DFT results

[PET-OMat-S (machine-learned potential)] AlNbC₂ (space group P3m1, no. 156): C44 = 83.25 GPa
[PBEsol] WHf₂SiO₈ (space group Pm, no. 6): volume per atom = 11 A^3/atom
[HSE06@PBE] Sn₃S₅Se (space group P3m1, no. 156), at p = 0.5 GPa: calculated lowest direct bandgap = 1.946 eV
[LDA] MgCoO₂ (space group Pmmm, no. 47), -1% (100) biaxial strain (remark: doubtful): density of electronic states g(E) within roughly 0.4 eV on either side of the Fermi level = 0.780 states/eV per atom